Computed values

compound  symmetry  case  theory  remark  result
GaP  #216  tensile loading in the [111] direction, uniaxial stress state  RPBE  -  true tensile stress at 14.2% strain 12.5 GPa; true tensile stress at 15% strain 12.5 GPa; true tensile stress at 16.2% strain 12.1 GPa; true tensile stress at 17.5% strain 11.6 GPa
Mo  #229  tensile loading in the [210] direction, uniaxial stress state  DFT-PBEsol  -  true tensile stress at 12.5% strain 26.2 GPa; true tensile stress at 15% strain 25.5 GPa
Al3Sc  Pm-3m  L12 structure, in tension along [110], other stresses relaxed  RPBE  -  true tensile stress at 1% strain 1.58 GPa; true tensile stress at 2.5% strain 3.63 GPa; true tensile stress at 5% strain 6.06 GPa; true tensile stress at 7.5% strain 7.17 GPa; true tensile stress at 10% strain 7.58 GPa; true tensile stress at 12.5% strain 8.27 GPa
AlNi  #221  under uniaxial strain perpendicular to (111), in-plane lattice parameters fixed  DFT (r2SCAN)  -  true tensile stress at 1.2% strain 4.03 GPa; true tensile stress at 3% strain 9.28 GPa; true tensile stress at 6% strain 16.3 GPa; true tensile stress at 9% strain 21.3 GPa; true tensile stress at 12% strain 25.0 GPa
TiN  #225  pulled along [100] under a steady isostatic pressure of 8 GPa, otherwise free to deform, stress and strain zeroed after pressurization  RPBE  past the first instability in r2SCAN  true tensile stress at 10% strain 32.3 GPa; true tensile stress at 12.5% strain 34.2 GPa; true tensile stress at 15% strain 34.6 GPa; true tensile stress at 17.5% strain 34.1 GPa; true tensile stress at 20% strain 33.0 GPa
Ga2O3  C2/m  β-gallia-type structure, axes b < c < a, β = 104°, in tension along [010], other stresses relaxed  DFT (r2SCAN)  -  true tensile stress at 1% strain 2.71 GPa; true tensile stress at 2.5% strain 6.52 GPa; true tensile stress at 5% strain 12.1 GPa; true tensile stress at 7.5% strain 16.6 GPa
TaN  #187  WC-type crystal, [0001] tensile test, cell otherwise free to relax  DFT-PBEsol  past the first instability in r2SCAN  true tensile stress at 32.5% strain 118.1 GPa; true tensile stress at 35% strain 116.6 GPa; true tensile stress at 37.5% strain 113.7 GPa
Ta  #229  under uniaxial strain perpendicular to (100), in-plane lattice parameters fixed  DFT-PBEsol  past the first instability in r2SCAN  true tensile stress at 21% strain 31.5 GPa; true tensile stress at 24% strain 33.2 GPa; true tensile stress at 27% strain 34.0 GPa; true tensile stress at 30% strain 34.5 GPa; true tensile stress at 33% strain 34.4 GPa; true tensile stress at 36% strain 34.2 GPa
AlN  #186  ordered alloy with Fe on 1 of 8 Al sites, wurtzite, charge-neutral Al7FeN8 supercell, space group P3m1, uniaxial tension along [0001], other stress components relaxed  DFT-PBEsol  -  true tensile stress at 1% strain 2.97 GPa; true tensile stress at 2.5% strain 7.60 GPa; true tensile stress at 5% strain 15.5 GPa; true tensile stress at 7.5% strain 23.2 GPa; true tensile stress at 10% strain 30.2 GPa; true tensile stress at 12.5% strain 35.8 GPa
Ge  #227  under uniaxial strain perpendicular to (111), in-plane lattice parameters fixed  DFT-PBEsol  -  true tensile stress at 18% strain 13.6 GPa; true tensile stress at 21% strain 13.3 GPa
SiO2  #152  low-quartz structure, tension ∥ [2-1-13], all other σij = 0  DFT (r2SCAN)  the indices depend on the axes' setting, which may be turned 180° about c from the usual one  true tensile stress at 7.2% strain 6.16 GPa; true tensile stress at 7.5% strain 6.78 GPa; true tensile stress at 8.8% strain 9.21 GPa; true tensile stress at 10% strain 11.7 GPa; true tensile stress at 12.5% strain 16.8 GPa; true tensile stress at 15% strain 21.8 GPa
Si  Fd-3m  in uniaxial strain normal to (111), lateral lattice held  DFT (r2SCAN)  -  true tensile stress at 18% strain 20.9 GPa; true tensile stress at 21% strain 20.5 GPa
InP  F-43m  in tension along [211], other stresses relaxed  DFT (r2SCAN)  -  true tensile stress at 15% strain 11.6 GPa; true tensile stress at 17.5% strain 12.5 GPa; true tensile stress at 20% strain 12.7 GPa; true tensile stress at 21.2% strain 12.6 GPa; true tensile stress at 22.5% strain 12.0 GPa
SiC  P63mc  4H polytype, in uniaxial strain normal to (0001), lateral lattice held  DFT-PBEsol  -  true tensile stress at 1.2% strain 6.37 GPa; true tensile stress at 3% strain 15.3 GPa; true tensile stress at 6% strain 28.1 GPa; true tensile stress at 9% strain 38.1 GPa; true tensile stress at 12% strain 44.9 GPa; true tensile stress at 15% strain 47.7 GPa
W  #229  tensile loading in the [221] direction, uniaxial stress state  DFT (r2SCAN)  -  true tensile stress at 30% strain 42.9 GPa
TiBaO3  #99  tetragonal perovskite structure, in tension along [001], other stresses relaxed  DFT (r2SCAN)  in r2SCAN the structure is unstable, or nearly so, even before it's strained; the structure may change to another form before the highest stress  true tensile stress at 12.5% strain 3.67 GPa; true tensile stress at 15% strain 3.72 GPa; true tensile stress at 17.5% strain 3.77 GPa; true tensile stress at 20% strain 3.99 GPa; true tensile stress at 22.5% strain 4.39 GPa; true tensile stress at 25% strain 4.92 GPa